First-principles data

harmonic transition-state theory on rev-vdW-DF2 gives the elementary step AlH(dmap)(ads) → AlH(ads) + dmap(ads) on NiAl(100) with Al termination (dmap: 1-dimethylamino-2-propoxide) (remark: this method missed its lab check on barriers) a log10 kf(200 °C) in s⁻¹ of 0.5, a log10 kf(300 °C) in s⁻¹ of 2.7, a log10 kf(400 °C) in s⁻¹ of 4.3 and a common logarithm of the rate constant of the back reaction in s⁻¹ per site, at 300 °C and unit coverages of 1.6.